When hexagonal Ag₃Zn [P6₃/mmc] is calculated with DFT-r2SCAN, the volume is 16.5 Å³/atom.
We ran PBE+D3(BJ) on a free-standing 2D crystal of trigonal ZrSSe [P3m1] (1 layer) and found that its cleavage energy is 0.42 J/m2.
We ran HSE06@PBE on a free-standing 2D crystal of monoclinic WTeS [C2/m] (1 layer) and found that its electron affinity is 3.13 eV.
When a neutral Si vacancy in SiGeO4 [Pnc2] (24-atom cell) is calculated with DFT-PBEsol, the net spin moment of the cell is 4 μB and the largest spin moment on one atom is 0.417 μB.
When MgSiO₃ ilmenite is calculated with HSE06@PBE, the computed smallest direct gap is 8.227 eV. As measured, MgSiO3 (enstatite, Pbca) has a band gap of 8.8 eV (300 K, normal-incidence specular reflectance).
When a slab cut parallel to the (0001) plane of IrMn₃ (about 8 Å thick) is calculated with DFT-PBEsol, the density of states within about 0.2 eV of the Fermi level is 1.203 states/eV per atom.
We ran DFT-PBE on the Oᵢ[0] defect in B2 RuTi [Pm-3m] (32-atom cell) and found that its largest shift of a host atom is 0.399 Å.
When tetragonal InSc₂YN₄ [I4/mmm] is calculated with PET-OMAD-S (machine-learned potential), the formation energy is -1.39 eV/atom.
We ran MACE-MPA-0+D3(BJ) (machine-learned potential) on the Sn(Ge)[0] defect in orthorhombic SnGeO₄ [Pmn2₁] (24-atom cell, from the pure elements) and found that its formation energy is -0.11 eV.
When Mg2SeTe [Pmn21] is calculated with DFT-PBEsol, the formation energy is -1.01 eV/atom.
When the (100) surface of ZrTiN [Pmn21] (4.8 Å film) is calculated with DFT-PBEsol, the computed band gap is 0.00 eV.
We ran DFT-r2SCAN on a slab cut parallel to the (110) plane of BiGa (about 11 Å thick, with As for the outermost Bi) and found that its work function is 4.55 eV.
We ran DFT-PBE on the (010) surface of rhombohedral Cd₅SeTe₄ [R3m] (9.1 Å film) (remark: doubtful: it includes the strain energy of another functional's geometry) and found that its surface energy is 0.23 J/m2.
When orthorhombic Zr₄HfN₅ [Immm] is calculated with WC, the density of states within about 0.4 eV of the Fermi level is 0.311 states/eV per atom.
When monoclinic Al₄NiCuCo₂Ru₄ [C2/m] is calculated with LAK, the density of states within about 0.4 eV of the Fermi level is 0.642 states/eV per atom, the spin polarisation near the Fermi level is -17.70 % and the largest spin moment on one atom is 1.816 μB.
We ran PBE+D3(BJ) on the As(C) defect in tetragonal CSi₃ [P-4m2] (12.5% As) and found that its density of states within about 0.4 eV of the Fermi level is 0.102 states/eV per atom.